First-principles data

Calculations on AgN₄Sc₂Si (P-6m2, hexagonal) (at the lattice parameters of Sc₂AgGeN₄) with DFT (PBEsol) yield a mean distance to the nearest neighbour of 1.982 Å and a mean distance from the Si site to its 5 nearest neighbours of 1.964 Å.

Calculations on a sheet of Mo₃S₈Ta with r2SCAN meta-GGA yield a mean distance to the nearest neighbour of 2.412 Å, a height between the outermost atoms of 3.109 Å, a lattice constant a of 3.237 Å, a lattice constant b of 11.21 Å and a mean distance from the S site to its 3 nearest neighbours of 2.421 Å.

With rev-vdW-DF2, we obtain for a sheet of GeS₄Sb₂ a mean distance to the nearest neighbour of 2.656 Å, a height between the outermost atoms of 10.07 Å, a lattice constant a of 3.843 Å and a mean distance from the S site to its first shell of neighbours of 2.725 Å.

With DFT (PBEsol), we obtain for FeO₃Sb (R3c, rhombohedral) (shear strain of +0.75% between the [11-20] and [0001] directions) a mean distance to the nearest neighbour of 1.953 Å, a shortest distance from O to its first shell of neighbours of 1.919 Å and a longest distance from O to its first shell of neighbours of 2.156 Å.

With PBE+D3(BJ), we obtain for In₂S₃Sb₂Te₃ (Cm, monoclinic) (at the lattice parameters of Bi₂Sb₂S₃Te₃) a mean distance to the nearest neighbour of 2.729 Å and a mean distance from the In site to its 6 nearest neighbours of 2.859 Å.

With PBE+D3(BJ), we obtain for ZrTe₂ (zirconium ditelluride) (P-3m1, trigonal) ((0001) in-plane biaxial strain of +2.25%, no out-of-plane cell relaxation) a mean distance to the nearest neighbour of 2.904 Å, a shortest distance from Te to its first shell of neighbours of 2.904 Å and a longest distance from Te to its first shell of neighbours of 2.904 Å.

Calculations on cubic magnesium stannide (shear strain of +4.5% between the [001] and [110] directions) with DFT (PBE) yield a mean distance to the nearest neighbour of 2.911 Å, a shortest distance from Mg to its first shell of neighbours of 2.911 Å and a longest distance from Mg to its first shell of neighbours of 2.990 Å.

Calculations on orthorhombic La₂O₅Ti ((001) in-plane biaxial strain of +2%, no out-of-plane cell relaxation) with DFT (PBEsol) yield a mean distance to the nearest neighbour of 2.072 Å, a shortest distance from La to its first shell of neighbours of 2.366 Å and a longest distance from La to its first shell of neighbours of 2.585 Å.

With r2SCAN meta-GGA, we obtain for a sheet of IrO₂ (iridium oxide) (ε_biax = +1% in plane) a mean distance to the nearest neighbour of 2.027 Å, a height between the outermost atoms of 1.770 Å, a shortest distance from O to its first shell of neighbours of 2.027 Å and a longest distance from O to its first shell of neighbours of 2.027 Å.

With DFT (PBEsol), we obtain for a sheet of PtTe2 (+2% biaxial strain in its plane) a mean distance to the nearest neighbour of 2.691 Å, a height between the outermost atoms of 2.673 Å, a shortest distance from Pt to its first shell of neighbours of 2.691 Å and a longest distance from Pt to its first shell of neighbours of 2.691 Å.

Calculations on Mo₃N₆WZr₂ (P3m1, trigonal) ((11-20) in-plane biaxial strain of +2%, no out-of-plane cell relaxation) with r2SCAN meta-GGA yield a mean distance to the nearest neighbour of 2.218 Å, a shortest distance from N to its first shell of neighbours of 2.184 Å and a longest distance from N to its first shell of neighbours of 2.380 Å.

Calculations on hexagonal barium titanate (shear strain of +2.25% between the [0001] and [1-100] directions) with DFT (PBE) yield a mean distance to the nearest neighbour of 2.143 Å, a shortest distance from Ba to its first shell of neighbours of 2.794 Å and a longest distance from Ba to its first shell of neighbours of 3.037 Å.

Calculations on AgIn (C2/m, monoclinic) ((001) in-plane biaxial strain of -3.6%, no out-of-plane cell relaxation) with r2SCAN meta-GGA yield a mean distance to the nearest neighbour of 2.828 Å, a shortest distance from Ag to its first shell of neighbours of 2.828 Å and a longest distance from Ag to its first shell of neighbours of 3.436 Å.

Calculations on Hf₃N₅V₂ (Immm, orthorhombic) (at the lattice parameters of Ti₃V₂N₅) with r2SCAN meta-GGA yield a mean distance to the nearest neighbour of 2.075 Å and a mean distance from the Hf site to its 6 nearest neighbours of 2.104 Å.

With DFT (PBEsol), we obtain for CdSeTeZn (R3m, rhombohedral) (+1.5% uniaxial deformation along [1-100], cell otherwise fixed) a mean distance to the nearest neighbour of 2.547 Å, a shortest distance from Cd to its first shell of neighbours of 2.652 Å and a longest distance from Cd to its first shell of neighbours of 2.814 Å.

Calculations on AlGa₂InS₆ (R3, rhombohedral) (shear strain of +1.8% between the [0001] and [1-100] directions) with DFT (PBEsol) yield a mean distance to the nearest neighbour of 2.392 Å, a shortest distance from Ga to its first shell of neighbours of 2.368 Å and a longest distance from Ga to its first shell of neighbours of 2.645 Å.

With DFT-LDA, we obtain for C₃Cr₂SiZr₂ (P3m1, trigonal) (at the lattice parameters of Cr₂Nb₂C₃Si) a mean distance to the nearest neighbour of 2.122 Å and a mean distance from the Zr site to its first shell of neighbours of 2.189 Å.

With DFT (PBEsol), we obtain for MnFeCoSn (F-43m) (on the lattice of MnFeCoGa) a mean distance to the nearest neighbour of 2.445 Å and a mean distance from the Sn site to its 8 nearest neighbours of 2.445 Å.

With DFT (PBEsol), we obtain for RhAl4 (I4/m) (on the lattice of CoAl4) a mean distance to the nearest neighbour of 2.653 Å and a mean distance from the Rh site to its 12 nearest neighbours of 2.690 Å.

With DFT-LDA, we obtain for Ge₂O₈SiSn (C2/m, monoclinic) ((001) in-plane biaxial strain of +3%, no out-of-plane cell relaxation) a mean distance to the nearest neighbour of 1.865 Å, a shortest distance from Sn to its first shell of neighbours of 2.045 Å and a longest distance from Sn to its first shell of neighbours of 2.060 Å.

With DFT (PBEsol), we obtain for GaN₃Sc₂ (P-3m1, trigonal) (at the lattice parameters of Sc₂AlN₃) a mean distance to the nearest neighbour of 2.159 Å and a mean distance from the Ga site to its 6 nearest neighbours of 2.129 Å.

With DFT (PBE), we obtain for AlGa₂N₆Sc₃ (P3m1, trigonal) ((0001) in-plane biaxial strain of +3%, no out-of-plane cell relaxation) a mean distance to the nearest neighbour of 2.030 Å, a shortest distance from N to its first shell of neighbours of 1.932 Å and a longest distance from N to its first shell of neighbours of 2.182 Å.

Calculations on Bi₂Cd (P6/mmm, hexagonal) (at the lattice parameters of TlBi₂) with DFT (PBE) yield a mean distance to the nearest neighbour of 3.353 Å and a mean distance from the Cd site to its 14 nearest neighbours of 3.687 Å.

With DFT (PBE), we obtain for CoNi3Si4 (Pm) (+3% shear strain between [100] and [010]) a mean distance to the nearest neighbour of 2.278 Å, a shortest distance from Co to its first shell of neighbours of 2.265 Å and a longest distance from Co to its first shell of neighbours of 2.386 Å.

Calculations on Ga2ScBN4 (Pm) (on the lattice of Ga2AlBN4) with DFT (PBEsol) yield a mean distance to the nearest neighbour of 1.724 Å and a mean distance from the Sc site to its 4 nearest neighbours of 1.985 Å.

With DFT (PBEsol), we obtain for a sheet of AlBSb₂ a mean distance to the nearest neighbour of 2.256 Å, a height between the outermost atoms of 0.000 Å, a lattice constant a of 3.989 Å, a lattice constant b of 7.186 Å and a mean distance from the Sb site to its first shell of neighbours of 2.201 Å.

With DFT (PBEsol), we obtain for AlGa₇P₈ (P-4m2, tetragonal) (at the lattice parameters of Ga₇AlAs₈) a mean distance to the nearest neighbour of 2.451 Å and a mean distance from the P site to its 4 nearest neighbours of 2.451 Å.

With r2SCAN meta-GGA, we obtain for TiWAl2 (Pmmm) (+2.25% shear strain between [001] and [010]) a mean distance to the nearest neighbour of 2.707 Å, a shortest distance from Ti to its first shell of neighbours of 2.731 Å and a longest distance from Ti to its first shell of neighbours of 2.869 Å.

Calculations on WTeCrO9 (P3m1) with DFT (PBE) (remark: doubtful) yield a mean distance to the nearest neighbour of 1.840 Å.

With DFT (PBE), we obtain for ZnSe (zinc selenide) ((001) in-plane biaxial strain of -4.5%, no out-of-plane cell relaxation) a mean distance to the nearest neighbour of 2.410 Å, a shortest distance from Se to its first shell of neighbours of 2.410 Å and a longest distance from Se to its first shell of neighbours of 2.410 Å.

With DFT (PBEsol), we obtain for LaYNb2O8 (C2) (+4.5% shear strain between [100] and [010]) a mean distance to the nearest neighbour of 1.960 Å, a shortest distance from O to its first shell of neighbours of 1.846 Å and a longest distance from O to its first shell of neighbours of 1.932 Å.

Calculations on SeTe₇W₄ (Pm, monoclinic) (shear strain of +2.25% between the [001] and [010] directions) with PBE+D3(BJ) yield a mean distance to the nearest neighbour of 2.717 Å, a shortest distance from W to its first shell of neighbours of 2.631 Å and a longest distance from W to its first shell of neighbours of 2.878 Å.